First-principles data

| Compound | Space group | System | Theory | Result |
|---|---|---|---|---|
| HfSSe | Cm | two-dimensional crystal, 1 layer | HISS+SOC | ionization potential 6.60 eV |
| HfAgZn | I4mm | neutral hafnium vacancy, 27-atom cell | vdW-DF-C09 | DOS near E_F (about ±0.4 eV) 0.694 states/eV per atom |